Calculations on SiH3N(CH3)2 on the CH3-modified NbSi2(10-12) slab (silicon termination, initial CH3 surface density 7.8 per nm²) (periodic surface cell of 1.53 square nanometres) with rev-vdW-DF2 (remark: may include a further rebuilding of the surface; a rough estimate, and no saddle; the path's top lies elsewhere) yield a penetration barrier through the adlayer, relative to the gas-phase molecule of 0.47 eV.
With DFT-r2SCAN, we obtain for a free-standing 1.78 nm thick (0001) film of Re [P63/mmc] (8 atomic layers) a relaxed interlayer distance between layers 1 and 2 from the top of 2.081 Å, a relaxed interlayer distance between layers 2 and 3 from the top of 2.327 Å and a relaxed interlayer distance between layers 3 and 4 from the top of 2.152 Å.
Calculations on Li on Al's site next to Sc on Al's site in wurtzite AlN [P63mc] (charge 0, spin 1, about Cs symmetry, nucleus: Al with 4 N at 1.87 to 1.88 Å, 1.88 Å from the atom with the most spin, mean of 2 alike) with DFT-HSE06 yield a ²⁷Al nuclear quadrupole coupling constant (NQCC) of 3.22 MHz, a η of 0.53, a local spin population from Voronoi analysis of -0.004 electrons, a s-projected spin magnetization within the atom's PAW sphere of -0.003 electrons, an atomic p spin population ρp (PAW sphere) of -0.005 electrons and an integrated d spin density inside the atomic PAW sphere of 0.004 electrons.
With PBEsol on rescaled r2SCAN geometries, we obtain for bromine trapped by the nickel vacancy in NiSi (nickel silicide) [Pnma] (5 Ni and 3 Si neighbouring Br, after migration of one Si from its own sublattice to that of Ni) (remark: not checked against measurements; the small cell strains the interstitial, raising its energy) an Eb of interstitial Br to the vacancy (no ZPE, Eb > 0 for attraction) of 2.01 eV and an Eb(Br–vacancy) for interstitial Br (positive = bound, incl. r²SCAN ZPE) of 2.01 eV.
Calculations on interstitial O in amorphous Ga2O3 (mean over sites) with HISS (remark: a learned potential made the glass; not checked against measurements; it may sooner change its charge at most sites; a lower hop is often missed) yield a lowest single-hop barrier (charge 0, the O-O bond passes to another pair of O) of 1.81 eV.
With DD-PBE0 on HSE06 geometries, we obtain for As on N's site next to Ca on Ga's site in wurtzite GaN [P63mc] (charge +2, spin 1/2, about C1 symmetry, nucleus: As with 1 N at 1.88 Å and 2 Ga at 2.36 to 2.38 Å, part of the defect and with the most spin) a ⁷⁵As nuclear quadrupole coupling constant of -221 MHz and a local spin population from Voronoi analysis of 0.424 electrons.
Calculations on a Ga atom (bonded to 4 O; 3.69 Å from the defect) at an O vacancy (charge +2; the missing O was bonded to 3 Ga; nearest metals Ga at 2.0 Å, Ga at 2.1 Å, Ga at 2.2 Å, In at 3.2 Å and Ga at 3.7 Å) in amorphous In-Ga oxide (In:Ga = 1:2) with HSE06 on r2SCAN geometries (remark: such values missed their lab check; a learned potential made the glass; includes a lasting rearrangement of the glass) yield a ⁷¹Ga NMR quadrupolar coupling parameter C_Q of -21.8 MHz.
With HSE06 on r2SCAN geometries, we obtain for a Zn atom (bonded to 4 O; 3.62 Å from the defect) at interstitial H (charge +1; as a hydroxyl; nearest metals Zn at 2.3 Å, Zn at 2.4 Å, Ga at 2.8 Å, Zn at 3.1 Å and Ga at 3.2 Å) in amorphous phase of In-Ga-Zn-O with 1:1:2 cation stoichiometry (remark: such values missed their lab check; a learned potential made the glass) a ⁶⁷Zn quadrupolar coupling constant C_Q of -16.2 MHz.
With ωB97M-V//ωB97X-D3(BJ), we obtain for the reactant complex of the gas-phase oxidative addition Rh(MeCp) + PH3 → RhH(MeCp)(PH2) (multiplicity = 3) (remark: not checked against measurements) an enthalpy change from the free reactants at 298 K of -141.5 kJ mol⁻¹.
With ωB97M-V//ωB97X-D3(BJ), we obtain for the pre-reactive complex in the gas-phase reaction of NbBr5 with HN(CH3)2 forming Nb(N(CH3)2)Br4 and HBr (singlet spin state) (remark: not checked against measurements) an enthalpy change from the free reactants at 298 K of -117.2 kJ mol⁻¹.
Calculations on the dissociation of adsorbed HCN into adsorbed CH and N on Al/Co-terminated CoAl(110) with 14.3 preadsorbed Al atoms per nm² (periodic surface cell of 0.91 square nanometres) with harmonic transition-state theory on RPBE//rev-vdW-DF2 yield a base-10 logarithm of the forward reaction rate constant in s⁻¹ at 200 °C of 3.6, a base-10 logarithm of the forward reaction rate constant in s⁻¹ at 300 °C of 5.3, a base-10 logarithm of the forward reaction rate constant in s⁻¹ at 400 °C of 6.5 and a reactive sticking coefficient at 300 °C (log10) of -3.6.
Calculations on Ti in an interstitial position in Al8SbAs7 [F-43m] (chemically ordered alloy) with DFT-HSE06 (remark: a lower state may be missing; this method missed its lab check on levels) yield a 300 K emission peak width (FWHM) for capture of a CBM electron by the +2 charge state of 0.21 eV.